Relaxed structures from a DFT study of a vacancy of Ge next to interstitial H in GeO2 (P3121)

They can include metastable forms, forms that only their symmetry keeps from distorting, and reference structures, such as a clean host or a free molecule. Many lattices were held, and may come from another functional. Learned potentials proposed many of the starting structures, and made any amorphous part.

A supercell with the defect (23 Ge, 1 H and 48 O atoms, net moment 1 μB), relaxed in r2SCAN:
72
Lattice="0 -8.6383 -5.6746 0 8.6383 -5.6746 9.9746 0 5.6746" pbc="T T T"
Ge 2.263 0.016 -9.48
O 1.275 -1.314 -8.96
O 0.634 -3.792 -8.097
O 3.164 0.441 -8.037
Ge 1.384 -2.311 -7.54
Ge 3.834 1.964 -7.511
O 0.544 1.82 -7.058
O 3.02 -2.613 -7.008
O 5.479 1.63 -7.026
O 0.527 -1.643 -6.166
O 0.718 7.088 -6.221
O 5.573 -1.791 -6.126
O 3.008 2.693 -6.143
Ge 1.351 -6.246 -5.699
Ge 6.475 2.187 -5.698
Ge 3.899 -1.954 -5.634
Ge 1.336 2.493 -5.649
O 0.757 -4.697 -5.157
O 3.317 -0.373 -5.157
O 0.691 4.057 -5.171
O 5.835 3.65 -5.001
O 6.666 0.821 -4.632
O 8.658 -1.514 -4.479
O 1.168 -7.383 -4.378
O 8.294 -2.931 -4.334
O 1.204 1.348 -4.32
O 3.663 5.462 -4.317
O 3.745 -3.016 -4.249
Ge 4.748 -4.362 -3.769
Ge 2.235 0.02 -3.827
Ge 4.727 4.194 -3.766
Ge 7.451 -0.398 -3.683
O 1.255 -1.356 -3.387
O 3.692 -5.651 -3.256
O 3.678 2.898 -3.259
O 8.709 2.997 -3.299
O 6.133 -1.347 -3.064
O 5.755 -4.05 -2.36
O 0.789 -3.9 -2.387
O 3.157 0.349 -2.366
O 8.381 0.326 -2.389
O 5.665 4.679 -2.37
Ge 1.425 -2.331 -1.928
Ge 3.828 1.87 -1.852
Ge 8.861 1.935 -1.913
Ge 6.357 6.203 -1.875
Ge 6.347 -2.518 -1.777
O 0.559 1.851 -1.492
O 8.075 5.964 -1.47
O 8.04 -2.654 -1.351
O 3.084 -2.597 -1.418
O 5.502 1.648 -1.403
O 8.036 -5.948 -0.616
O 3.034 2.572 -0.46
O 7.977 2.567 -0.542
H 9.723 7.052 -0.504
O 5.558 -1.934 -0.337
Ge 3.854 -2.03 0.046
Ge 8.863 -1.943 0.03
Ge 6.334 2.328 -0.014
O 8.192 -0.407 0.511
O 5.715 3.878 0.499
O 3.361 -0.441 0.58
O 8.719 -2.979 1.443
O 6.172 1.29 1.388
Ge 9.626 4.541 1.835
Ge 9.753 -4.311 1.924
Ge 7.227 0.004 1.914
O 8.655 3.146 2.286
O 6.221 -1.313 2.462
O 8.262 0.495 3.24
Ge 8.884 2.079 3.656

A supercell with the defect (23 Ge, 1 H and 48 O atoms, net moment 1 μB), relaxed in HSE06:
72
Lattice="0 -8.6383 -5.6746 0 8.6383 -5.6746 9.9746 0 5.6746" pbc="T T T"
Ge 2.264 0.003 -9.471
O 1.281 -1.308 -8.927
O 0.657 -3.793 -8.099
O 3.162 0.465 -8.053
Ge 1.377 -2.318 -7.528
Ge 3.825 1.974 -7.513
O 3.003 -2.603 -6.991
O 5.449 1.63 -7.005
O 0.525 1.824 -7.033
O 5.547 -1.794 -6.157
O 0.51 -1.671 -6.166
O 2.984 2.691 -6.161
O 0.698 7.096 -6.246
Ge 1.337 -6.269 -5.691
Ge 6.474 2.155 -5.702
Ge 3.893 -1.958 -5.635
Ge 1.331 2.493 -5.644
O 0.683 4.04 -5.153
O 0.755 -4.733 -5.134
O 3.315 -0.392 -5.146
O 5.839 3.579 -4.954
O 6.743 0.766 -4.702
O 8.638 -1.568 -4.506
O 1.183 -7.405 -4.382
O 3.682 5.432 -4.36
O 3.773 -3.02 -4.264
O 1.23 1.346 -4.329
O 8.314 -2.945 -4.234
Ge 4.763 -4.357 -3.769
Ge 2.242 0.021 -3.83
Ge 4.725 4.181 -3.772
Ge 7.489 -0.416 -3.7
O 1.27 -1.342 -3.38
O 8.728 3 -3.28
O 3.718 -5.633 -3.239
O 3.667 2.923 -3.232
O 6.175 -1.328 -3.05
O 5.762 -4.019 -2.377
O 0.78 -3.876 -2.397
O 8.403 0.333 -2.425
O 3.162 0.369 -2.387
O 5.658 4.71 -2.402
Ge 1.416 -2.32 -1.935
Ge 3.811 1.88 -1.852
Ge 8.863 1.926 -1.916
Ge 6.322 6.228 -1.905
Ge 6.354 -2.505 -1.781
O 0.525 1.835 -1.46
O 8.035 6.002 -1.488
O 3.061 -2.58 -1.417
O 5.473 1.671 -1.397
O 8.022 -2.655 -1.316
O 8 -5.948 -0.646
O 7.954 2.542 -0.569
O 3.004 2.552 -0.469
H 9.711 7.036 -0.502
O 5.535 -1.933 -0.366
Ge 3.848 -2.039 0.034
Ge 8.86 -1.958 0.044
Ge 6.325 2.328 -0.025
O 8.199 -0.431 0.528
O 5.716 3.862 0.509
O 3.348 -0.477 0.601
O 8.734 -2.998 1.439
O 6.185 1.283 1.359
Ge 9.758 -4.319 1.928
Ge 7.225 0.009 1.901
Ge 9.641 4.527 1.856
O 8.685 3.137 2.302
O 6.213 -1.291 2.447
O 8.243 0.507 3.222
Ge 8.871 2.068 3.661

A supercell with the defect (23 Ge, 1 H and 48 O atoms, net moment 1 μB), relaxed in PBEsol:
72
Lattice="0 -8.6383 -5.6746 0 8.6383 -5.6746 9.9746 0 5.6746" pbc="T T T"
Ge 2.284 0.062 -9.476
O 1.309 -1.304 -9.005
O 0.614 -3.763 -8.123
O 3.18 0.449 -8.017
Ge 1.392 -2.283 -7.565
Ge 3.855 1.985 -7.515
O 0.565 1.805 -7.087
O 3.016 -2.63 -7.021
O 5.51 1.672 -7.039
O 0.418 7.008 -6.349
O 0.517 -1.604 -6.205
O 5.584 -1.772 -6.096
O 3.031 2.716 -6.141
Ge 1.369 -6.232 -5.726
Ge 3.907 -1.952 -5.654
Ge 6.479 2.233 -5.689
Ge 1.358 2.474 -5.67
O 0.741 -4.682 -5.219
O 3.32 -0.36 -5.187
O 0.69 4.05 -5.219
O 5.881 3.723 -5.005
O 6.582 0.842 -4.619
O 1.172 -7.347 -4.379
O 8.314 -2.847 -4.393
O 3.729 -3.014 -4.258
O 1.215 1.359 -4.316
O 3.682 5.488 -4.266
O 8.729 -1.539 -4.208
Ge 4.742 -4.355 -3.781
Ge 2.256 0.019 -3.835
Ge 4.796 4.246 -3.72
Ge 7.376 -0.333 -3.634
O 1.28 -1.365 -3.417
O 3.69 -5.662 -3.283
O 3.744 2.913 -3.277
O 8.7 3.01 -3.31
O 6.081 -1.34 -3.062
O 0.861 -3.943 -2.448
O 3.18 0.359 -2.372
O 8.372 0.352 -2.377
O 5.723 -4.043 -2.343
O 5.729 4.672 -2.308
Ge 1.378 -2.333 -1.935
Ge 3.862 1.886 -1.863
Ge 8.869 1.971 -1.906
Ge 6.312 -2.508 -1.758
Ge 6.502 6.172 -1.769
O 0.594 1.869 -1.537
O 8.02 -2.655 -1.38
O 3.031 -2.578 -1.37
O 5.534 1.628 -1.394
O 8.125 5.9 -1.235
H 9.43 6.726 -0.845
O 8.074 -5.972 -0.585
O 3.063 2.593 -0.468
O 8.008 2.559 -0.498
O 5.543 -1.906 -0.314
Ge 8.86 -1.945 0.006
Ge 6.351 2.304 0.014
Ge 3.835 -2.016 0.078
O 8.178 -0.409 0.488
O 5.755 3.874 0.518
O 3.349 -0.4 0.554
O 8.728 -2.979 1.42
O 6.171 1.258 1.414
Ge 9.65 4.499 1.807
Ge 9.768 -4.31 1.895
Ge 7.239 -0.039 1.93
O 8.624 3.161 2.292
O 6.284 -1.369 2.522
O 8.299 0.481 3.234
Ge 8.895 2.067 3.658

A supercell with the defect (23 Ge, 1 H and 48 O atoms, net moment 1 μB), relaxed in RPBE:
72
Lattice="0 -8.6383 -5.6746 0 8.6383 -5.6746 9.9746 0 5.6746" pbc="T T T"
Ge 2.267 0.054 -9.484
O 1.299 -1.34 -9.036
O 0.626 -3.804 -8.105
O 3.175 0.414 -8.007
Ge 1.411 -2.303 -7.571
Ge 3.854 1.967 -7.514
O 5.527 1.643 -7.051
O 0.584 1.805 -7.108
O 3.051 -2.65 -7.028
O 0.533 7.129 -6.332
O 0.543 -1.572 -6.213
O 5.624 -1.761 -6.072
O 3.049 2.734 -6.13
Ge 1.378 -6.217 -5.721
Ge 6.473 2.24 -5.681
Ge 1.356 2.496 -5.674
Ge 3.925 -1.939 -5.647
O 0.765 -4.646 -5.21
O 3.345 -0.325 -5.197
O 0.692 4.088 -5.222
O 5.876 3.767 -5.039
O 6.497 0.893 -4.535
O 1.135 -7.348 -4.375
O 8.28 -2.859 -4.429
O 8.693 -1.507 -4.289
O 1.177 1.364 -4.319
O 3.707 -3.004 -4.243
O 3.649 5.498 -4.245
Ge 4.728 -4.36 -3.775
Ge 2.248 0.029 -3.846
Ge 4.781 4.241 -3.726
Ge 7.35 -0.335 -3.637
O 1.264 -1.375 -3.449
O 3.655 -5.671 -3.29
O 3.731 2.887 -3.294
O 8.669 3.017 -3.321
O 6.043 -1.34 -3.046
O 0.843 -3.94 -2.411
O 3.176 0.327 -2.36
O 8.378 0.331 -2.372
O 5.733 -4.078 -2.329
O 5.733 4.638 -2.299
Ge 1.408 -2.321 -1.941
Ge 3.873 1.865 -1.861
Ge 8.869 1.966 -1.913
Ge 6.498 6.162 -1.78
Ge 6.318 -2.525 -1.749
O 0.618 1.858 -1.545
O 8.045 -2.673 -1.392
O 3.069 -2.603 -1.382
O 5.56 1.596 -1.401
O 8.159 5.902 -1.297
H 9.549 6.914 -0.785
O 8.1 -5.996 -0.548
O 3.085 2.613 -0.46
O 8.028 2.589 -0.49
O 5.575 -1.905 -0.283
Ge 8.874 -1.923 -0.002
Ge 6.359 2.312 0.015
Ge 3.848 -2.006 0.085
O 3.37 -0.369 0.544
O 8.189 -0.373 0.483
O 5.754 3.897 0.508
O 8.704 -2.956 1.428
O 6.153 1.273 1.435
Ge 9.625 4.506 1.815
Ge 9.755 -4.295 1.904
Ge 7.227 -0.04 1.937
O 8.595 3.146 2.296
O 6.234 -1.369 2.511
O 8.304 0.434 3.268
Ge 8.901 2.045 3.666
